With r²SCAN, we obtain for InAs (space group F-43m) (in tension along [221], other stresses relaxed) a true tensile stress (at 1% tensile strain) of 0.85 GPa, a true tensile stress (at 2.5% tensile strain) of 2.09 GPa, a true tensile stress (at 5% tensile strain) of 4.00 GPa, a true tensile stress (at 7.5% tensile strain) of 5.72 GPa, a true tensile stress (at 10% tensile strain) of 7.15 GPa and a true tensile stress (at 12.5% tensile strain) of 8.33 GPa.
With GGA-PBEsol, we obtain for NbAl₃ (space group I4/mmm) (D0₂₂-type, tensile strain along [101] with all other stress components relaxed) a true tensile stress (at 1% tensile strain) of 2.52 GPa, a true tensile stress (at 2.5% tensile strain) of 5.99 GPa, a true tensile stress (at 5% tensile strain) of 10.9 GPa, a true tensile stress (at 7.5% tensile strain) of 14.9 GPa, a true tensile stress (at 10% tensile strain) of 17.9 GPa and a true tensile stress (at 12.5% tensile strain) of 19.8 GPa.
Calculations on GaS (space group P6₃/mmc) (β-GaS structure, uniaxial tensile stress along [0001]) with r2SCAN+rVV10 yield a true tensile stress (at 1% tensile strain) of 0.42 GPa, a true tensile stress (at 1.75% tensile strain) of 0.57 GPa, a true tensile stress (at 2.5% tensile strain) of 0.62 GPa and a true tensile stress (at 3.8% tensile strain) of 1.01 GPa.
Calculations on Ru (space group Fm-3m) (under uniaxial tension along [210], all other stress components relaxed) with GGA-PBEsol (remark: past the first instability in r2SCAN) yield a true tensile stress (at 20% tensile strain) of 36.9 GPa.
Calculations on an ordered alloy with Sc substituting for 1 of 8 Ga atoms in GaN (space group P6₃mc) (wurtzite-type, uncharged Ga₇ScN₈ cell in space group P3m1, [0001] tensile loading with all other stresses relaxed to zero) with r²SCAN yield a true tensile stress (at 1% tensile strain) of 2.91 GPa, a true tensile stress (at 2.5% tensile strain) of 7.31 GPa, a true tensile stress (at 5% tensile strain) of 14.5 GPa, a true tensile stress (at 7.5% tensile strain) of 21.1 GPa, a true tensile stress (at 10% tensile strain) of 26.6 GPa and a true tensile stress (at 12.5% tensile strain) of 30.0 GPa.
Calculations on AlAs (space group F-43m) (uniaxial tension along [111] superimposed on a constant hydrostatic pressure of 8 GPa, other stress components relaxed, stress and strain relative to the hydrostatic state) with RPBE yield a true tensile stress (at 1% tensile strain) of 1.38 GPa, a true tensile stress (at 2.5% tensile strain) of 3.45 GPa, a true tensile stress (at 5% tensile strain) of 6.89 GPa, a true tensile stress (at 7.5% tensile strain) of 10.2 GPa, a true tensile stress (at 10% tensile strain) of 13.4 GPa and a true tensile stress (at 12.5% tensile strain) of 16.1 GPa.
Calculations on an ordered alloy with Ni substituting for 1 of 16 Mo atoms in Mo (space group Im-3m) (Mo₁₅Ni cell in Pm-3m, no net charge, uniaxial-stress tension in [100], other stress components zero) with GGA-PBEsol yield a true tensile stress (at 1% tensile strain) of 3.32 GPa, a true tensile stress (at 2.5% tensile strain) of 7.94 GPa, a true tensile stress (at 5% tensile strain) of 14.6 GPa, a true tensile stress (at 7.5% tensile strain) of 19.8 GPa, a true tensile stress (at 10% tensile strain) of 23.2 GPa and a true tensile stress (at 11.2% tensile strain) of 23.9 GPa.
With RPBE, we obtain for ZrN (space group Fm-3m) (uniaxial strain ε_zz, z ⊥ (100), ε_xx = ε_yy = ε_xy = 0) (remark: past the first instability in r2SCAN) a true tensile stress (at 12% tensile strain) of 28.1 GPa, a true tensile stress (at 13.1% tensile strain) of 28.2 GPa, a true tensile stress (at 15% tensile strain) of 27.8 GPa and a true tensile stress (at 18% tensile strain) of 26.6 GPa.
Calculations on IrSi (space group Pnma) (MnP structure with b < a < c, under uniaxial tensile stress in the [010] direction) with GGA-PBEsol yield a true tensile stress (at 1% tensile strain) of 0.80 GPa, a true tensile stress (at 2.5% tensile strain) of 1.47 GPa, a true tensile stress (at 5% tensile strain) of 2.30 GPa, a true tensile stress (at 7.5% tensile strain) of 3.44 GPa, a true tensile stress (at 10% tensile strain) of 5.10 GPa and a true tensile stress (at 12.5% tensile strain) of 7.22 GPa.
With r²SCAN, we obtain for Co (space group P6₃/mmc) (uniaxial tension along [0001] superimposed on a constant hydrostatic tensile stress of 2 GPa, other stress components relaxed, stress and strain relative to the hydrostatic state) (remark: past the first instability in PBEsol) a true tensile stress (at 12.5% tensile strain) of 26.5 GPa, a true tensile stress (at 15% tensile strain) of 28.8 GPa, a true tensile stress (at 17.5% tensile strain) of 30.4 GPa, a true tensile stress (at 20% tensile strain) of 32.1 GPa, a true tensile stress (at 22.5% tensile strain) of 33.7 GPa and a true tensile stress (at 25% tensile strain) of 34.9 GPa.
With r²SCAN, we obtain for an ordered alloy with W substituting for 1 of 8 Ti atoms in TiN (space group Fm-3m) (neutral Ti7WN8 cell of symmetry Fm-3m, in tension along [100], other stresses relaxed) a true tensile stress (at 13.6% tensile strain) of 34.0 GPa, a true tensile stress (at 15% tensile strain) of 33.8 GPa and a true tensile stress (at 17.5% tensile strain) of 32.8 GPa.
With r²SCAN, we obtain for NiGe (space group Pnma) (MnP structure with b < a < c, under uniaxial tensile stress in the [010] direction) a true tensile stress (at 11.2% tensile strain) of 12.4 GPa, a true tensile stress (at 11.9% tensile strain) of 12.7 GPa, a true tensile stress (at 12.2% tensile strain) of 12.4 GPa and a true tensile stress (at 12.5% tensile strain) of 9.27 GPa.